Computed values

[r²SCAN] Mg substituting for Al at the Σ3 (112)[1-10] symmetric tilt grain boundary in CsCl-type RuAl, 2.29 solute atoms per nm²: shortest Mg-Ru contact = 2.61 angstrom, shortest Mg-Al contact = 2.72 angstrom, Bader-analysis charge state of the magnesium solute (negative = electrons gained) = 1.59 e, extra boundary-normal displacement of the grains compared with the clean boundary (positive = expansion) = 0.04 angstrom